{"compound": "ZnTe", "space_group": "P6422", "method": "r2SCAN meta-GGA", "net spin moment [Bohr magnetons per atom]": 0.00}
{"compound": "NiMnO3", "space_group": "Cmcm", "measured": "NiMnO3 (ilmenite, R-3): saturation moment per atom = 0.14 μB (approximate, per formula unit)", "method": "r2SCAN+rVV10", "remark": "the magnetic order is undecided", "net spin moment [Bohr magnetons per atom]": 0.00}
{"compound": "PbI2", "space_group": "Fm-3m", "method": "DFT (PBE)", "net spin moment [Bohr magnetons per atom]": 0.00}
{"compound": "KZn4P3", "space_group": "R-3m", "method": "r2SCAN meta-GGA", "net spin moment [Bohr magnetons per atom]": 0.00}
{"compound": "Bi4S3", "space_group": "R3m", "method": "r2SCAN+rVV10", "net spin moment [Bohr magnetons per atom]": 0.00}
{"compound": "Cu2MnAl Heusler alloy", "space_group": "Fm-3m", "measured": "saturation moment per atom = 1 μB (extrapolated to 0 K)", "method": "DFT (PBEsol)", "net spin moment [Bohr magnetons per atom]": 0.85}
{"compound": "Sr2CrN3", "space_group": "P-1", "method": "r2SCAN meta-GGA", "net spin moment [Bohr magnetons per atom]": 0.00}
{"compound": "Mn3Co3B2", "space_group": "P21", "method": "r2SCAN meta-GGA", "net spin moment [Bohr magnetons per atom]": 1.70}
{"compound": "Si3B2C4S", "space_group": "I-4m2", "method": "r2SCAN meta-GGA", "net spin moment [Bohr magnetons per atom]": 0.00}
{"compound": "TiW2B6", "space_group": "P63/mmc", "method": "DFT (PBE)", "net spin moment [Bohr magnetons per atom]": 0.00}
{"compound": "Cs2HgPb", "space_group": "Cmcm", "method": "r2SCAN+rVV10", "net spin moment [Bohr magnetons per atom]": 0.00}
{"compound": "NaLi2Cl3", "space_group": "P42/mnm", "method": "r2SCAN meta-GGA", "net spin moment [Bohr magnetons per atom]": 0.00}
{"compound": "YFe4As2", "space_group": "Pnnm", "method": "r2SCAN meta-GGA", "net spin moment [Bohr magnetons per atom]": 1.50}
{"compound": "Rb2OsO4", "space_group": "C2/m", "method": "r2SCAN meta-GGA", "net spin moment [Bohr magnetons per atom]": 0.00}
{"compound": "CaP3", "space_group": "P-1", "method": "r2SCAN meta-GGA", "net spin moment [Bohr magnetons per atom]": 0.00}
{"compound": "Li2FeInO4", "space_group": "I-4m2", "method": "r2SCAN+U", "net spin moment [Bohr magnetons per atom]": 0.00}
{"compound": "CsYTe2", "space_group": "R-3m", "method": "r2SCAN+rVV10", "net spin moment [Bohr magnetons per atom]": 0.00}
{"compound": "Ta3SiC", "space_group": "Cmcm", "method": "r2SCAN meta-GGA", "net spin moment [Bohr magnetons per atom]": 0.00}
{"compound": "Sm2Pt2Pb", "space_group": "P4/mbm", "method": "DFT (PBE)", "remark": "4f moments left out", "net spin moment [Bohr magnetons per atom]": 0.00}
{"compound": "Ti2AuZn", "space_group": "I4/mmm", "method": "r2SCAN meta-GGA", "net spin moment [Bohr magnetons per atom]": 0.00}
{"compound": "Mg15Ni2", "space_group": "I4/mmm", "method": "r2SCAN meta-GGA", "net spin moment [Bohr magnetons per atom]": 0.00}
{"compound": "K2CoMn2S4", "space_group": "C222", "method": "r2SCAN meta-GGA", "net spin moment [Bohr magnetons per atom]": 0.00}
{"compound": "Ni3CoO4", "space_group": "Pm-3m", "method": "r2SCAN+U", "net spin moment [Bohr magnetons per atom]": 0.00}
{"compound": "NaGaCr2O8", "space_group": "C2/m", "method": "r2SCAN meta-GGA", "net spin moment [Bohr magnetons per atom]": 0.00}